Computed values

- tetragonal PbSc2HfO6 (space group P4/mmm, No. 123): DFT-PBEsol (remark: doubtful) hole mass (harmonic mean over directions) 1.117 m_e